| formula | symmetry | method | mean Bader charge on nitrogen atoms [e] | mean Bader charge on hydrogen atoms [e] | mean Bader charge on nickel atoms [e] | mean Bader charge on carbon atoms [e] | mean Bader charge on oxygen atoms [e] |
|---|---|---|---|---|---|---|---|
| C<sub>3</sub>H<sub>7</sub>NNiO<sub>7</sub> | P2<sub>1</sub>2<sub>1</sub>2<sub>1</sub> | r²SCAN+U+rVV10 | -0.62 | 0.36 | 1.41 | 1.69 | -1.19 |